compound & system & method & remark & result \\
\hline
amorphous Ga-Zn oxide (Ga:Zn = 5:1) & Ga atom (bonded to 5 O; 3.78 Å from the defect) at interstitial H (charge -1; as H on metal; nearest metals Ga at 1.5 Å, Ga at 1.8 Å, Ga at 3.0 Å, Ga at 3.1 Å and Ga at 3.2 Å) & LAK on r²SCAN geometries & such values missed their lab check; a learned potential made the glass; usually not the lowest form at this charge & ⁷¹Ga quadrupole coupling C_Q (eQV_zz/h) 8.5 MHz \\
a-Ga-Zn-O (cation ratio Ga:Zn = 2:1) & Ga atom (bonded to 4 O; 3.02 Å from the defect) at an O vacancy (charge 0; the missing O was bonded to 1 Ga and 2 Zn; nearest metals Zn at 1.3 Å, Ga at 1.8 Å, Zn at 2.8 Å, Ga at 3.0 Å and Zn at 3.1 Å) & LAK on r²SCAN geometries & such values missed their lab check; a learned potential made the glass; includes a lasting rearrangement of the glass & ⁷¹Ga quadrupole coupling C_Q (eQV_zz/h) 20.2 MHz \\
a-InGaZnO (In:Ga:Zn = 1:1:2) & Ga atom (bonded to 4 O; 3.15 Å from the defect) at interstitial H (charge -1; as a hydroxyl; nearest metals In at 2.5 Å, In at 2.6 Å, In at 2.8 Å, Zn at 2.8 Å and Ga at 3.0 Å) & HSE06 on r²SCAN geometries & such values missed their lab check; a learned potential made the glass; metals trap two of the electrons, and in HSE06 such forms are almost never as stable as charge +1; includes a lasting rearrangement of the glass & ⁷¹Ga quadrupole coupling C_Q (eQV_zz/h) 23.4 MHz \\
amorphous In-Ga-Zn oxide (In:Ga:Zn = 2:1:3) & Ga atom (bonded to 5 O; 2.75 Å from the defect) at interstitial H (charge +1; as a hydroxyl; nearest metals Zn at 2.3 Å, In at 2.3 Å, Zn at 2.4 Å, Ga at 2.7 Å and Zn at 3.0 Å) & LAK on r²SCAN geometries & such values missed their lab check; a learned potential made the glass & ⁷¹Ga quadrupole coupling C_Q (eQV_zz/h) -21.1 MHz \\
non-crystalline InGaZnO$_4$ formed by cooling at 270 kelvin per picosecond & Ga atom (bonded to 5 O at 1.83 to 2.05 Å), defect-free, quenched sample 8 & LAK on r²SCAN geometries & such values missed their lab check; a learned potential made the glass & ⁷¹Ga quadrupole coupling C_Q (eQV_zz/h) -17.3 MHz \\
Ga$_2$O$_3$ with an amorphous structure & Ga atom (bonded to 4 O; 3.59 Å from the defect) at an O vacancy holding one H (charge -1; as H on metal; the missing O was bonded to 3 Ga; nearest metals Ga at 1.1 Å, Ga at 1.6 Å, Ga at 2.5 Å, Ga at 3.1 Å and Ga at 3.4 Å) & r²SCAN & such values missed their lab check; a learned potential made the glass; metals trap two of the electrons, and in HSE06 such forms are almost never as stable as charge +1 & ⁷¹Ga quadrupole coupling C_Q (eQV_zz/h) 16.6 MHz; electric field gradient asymmetry parameter 0.45 \\
a-InGaZnO (In:Ga:Zn = 2:1:1) & Ga atom (bonded to 6 O; 3.97 Å from the defect) at an O vacancy holding two H (charge 0; as two H on metals; the missing O was bonded to 4 In; nearest metals In at 1.9 Å, In at 2.4 Å, In at 2.6 Å, In at 3.5 Å and In at 3.6 Å) & LAK on r²SCAN geometries & such values missed their lab check; a learned potential made the glass; includes a lasting rearrangement of the glass; the sign means little, as η is near 1 & ⁷¹Ga quadrupole coupling C_Q (eQV_zz/h) 6.8 MHz \\
a-InGaZnO (In:Ga:Zn = 2:1:2) & Ga atom (bonded to 4 O; to 5 O without the defect; 2.37 Å from the defect) at an O vacancy holding two H (charge +2; as one H on metal and a hydroxyl; the missing O was bonded to 2 In, 1 Ga and 1 Zn; nearest metals Zn at 1.9 Å, In at 2.2 Å, Ga at 2.4 Å, In at 2.6 Å and Zn at 3.2 Å) & r²SCAN & such values missed their lab check; a learned potential made the glass & ⁷¹Ga quadrupole coupling C_Q (eQV_zz/h) -24.9 MHz; electric field gradient asymmetry parameter 0.79 \\
a-InGaZnO (In:Ga:Zn = 2:2:1) & Ga atom (bonded to 4 O at 1.80 to 1.90 Å), defect-free, quenched sample 4 & HSE06 on r²SCAN geometries & such values missed their lab check; a learned potential made the glass & ⁷¹Ga quadrupole coupling C_Q (eQV_zz/h) 13.7 MHz \\
a-Ga-Zn-O (cation ratio Ga:Zn = 1:1) & Ga atom (bonded to 4 O at 1.80 to 1.92 Å), defect-free, quenched sample 2 & r²SCAN with semicore states & such values missed their lab check; a learned potential made the glass & ⁷¹Ga quadrupole coupling C_Q (eQV_zz/h) -13.7 MHz \\
a-InGaZnO (In:Ga:Zn = 1:3:6) & Ga atom (neighbours O at 1.83, 1.83 and 1.86 Å; H at 1.63 Å; nearest metal Zn at 3.02 Å; 1.63 Å from the defect) at an O vacancy holding one H (charge +1; as H on metal; the missing O was bonded to 1 Ga and 2 Zn; nearest metals Ga at 1.8 Å, Zn at 1.9 Å, Zn at 2.3 Å, Zn at 2.6 Å and Ga at 3.3 Å) & HSE06 on r²SCAN geometries & such values missed their lab check; a learned potential made the glass & ⁷¹Ga quadrupole coupling C_Q (eQV_zz/h) -8.0 MHz; electric field gradient asymmetry parameter 0.30 \\
a-In-Ga-O (cation ratio In:Ga = 2:1) & Ga atom (neighbours O at 1.90, 1.91, 1.97 and 2.02 Å; H at 1.72 Å; nearest metal Ga at 3.11 Å; 1.72 Å from the defect) at an O vacancy holding one H (charge +1; as H on metal; the missing O was bonded to 1 In and 2 Ga; nearest metals Ga at 2.1 Å, Ga at 2.5 Å, In at 3.1 Å, Ga at 3.2 Å and Ga at 3.6 Å) & HSE06 on r²SCAN geometries & such values missed their lab check; a learned potential made the glass & ⁷¹Ga quadrupole coupling C_Q (eQV_zz/h) 13.8 MHz; electric field gradient asymmetry parameter 0.20 \\
a-InGaZnO (In:Ga:Zn = 1:3:2) & Ga atom (bonded to 4 O; 3.89 Å from the defect) at an O vacancy holding one H (charge +1; as H on metal; the missing O was bonded to 3 Ga; nearest metals Ga at 1.7 Å, Ga at 2.0 Å, Ga at 2.2 Å, Ga at 3.5 Å and Ga at 3.5 Å) & r²SCAN & such values missed their lab check; a learned potential made the glass & ⁷¹Ga quadrupole coupling C_Q (eQV_zz/h) 32.8 MHz; electric field gradient asymmetry parameter 0.14 \\
a-InGaZnO (In:Ga:Zn = 1:1:4) & Ga atom (bonded to 4 O; to 5 O without the defect; 1.98 Å from the defect) at an O vacancy (charge +2; the missing O was bonded to 1 In, 1 Ga and 2 Zn; nearest metals Ga at 2.0 Å, Zn at 2.1 Å, Zn at 2.6 Å, In at 2.7 Å and Zn at 3.2 Å) & HSE06 on r²SCAN geometries & such values missed their lab check; a learned potential made the glass; includes a lasting rearrangement of the glass & ⁷¹Ga quadrupole coupling C_Q (eQV_zz/h) 19.5 MHz \\
a-In-Ga-O (cation ratio In:Ga = 1:2) & Ga atom (bonded to 4 O and 1 H; to 5 O without the defect; 1.80 Å from the defect) at an O vacancy holding one H (charge -1; as H on metal; the missing O was bonded to 4 Ga; nearest metals Ga at 1.7 Å, Ga at 2.0 Å, Ga at 2.2 Å, Ga at 2.2 Å and Ga at 3.3 Å) & HSE06 on r²SCAN geometries & such values missed their lab check; a learned potential made the glass; it may ionize in a larger cell; metals trap two of the electrons, and in HSE06 such forms are almost never as stable as charge +1 & ⁷¹Ga quadrupole coupling C_Q (eQV_zz/h) 15.3 MHz \\
a-InGaZnO (In:Ga:Zn = 5:1:6) & Ga atom (bonded to 4 O; 3.71 Å from the defect) at an O vacancy (charge +2; the missing O was bonded to 2 In and 2 Zn; nearest metals In at 2.2 Å, Zn at 2.2 Å, Zn at 2.2 Å, In at 2.3 Å and Zn at 3.6 Å) & r²SCAN & such values missed their lab check; a learned potential made the glass; includes a lasting rearrangement of the glass & ⁷¹Ga quadrupole coupling C_Q (eQV_zz/h) 34.0 MHz; electric field gradient asymmetry parameter 0.05 \\